Computed values

Task: estimate the DFT-r2SCAN result for the (01-18) surface of NaLiYScSeS3 (R3m).
Answer: surface energy γ 0.49 J m⁻²